Computed values

- C_N in the TiN(001)/a-HfO2/TiN(001) stack, outermost electrode layer at interface 1, site coordinated by 5 Ti, 8.6×10¹³ cm⁻²: r²SCAN (remark: one site in one model; not checked against measurements) formation energy at the electrode's Fermi level (against graphite and N2 molecules) 2.15 eV